DFT results

Ni₂Pd₃O₈ (space group No. 12) by r2SCAN+U -> Bader partial charge averaged over Ni sites 1.37 e, Bader partial charge averaged over Pd sites 1.49 e, Bader partial charge averaged over O sites -0.90 e
Li3GaH6 (space group P21/c) by r2SCAN shifted to the HSE06 gap -> refractive index along the b axis at 589 nm 2.07, refractive index along the a axis at 589 nm 2.09, n(589 nm, E ⊥ ab) 2.12
TaNb₂Te₄S₂ (space group No. 156) by HSE06 hybrid DFT -> computed VBM–CBM gap 0.0 eV
BaCu₂Ga₅ (space group No. 71) by r2SCAN meta-GGA -> ρλ product along the least favorable axis 19.2 ×10⁻¹⁶ Ω m²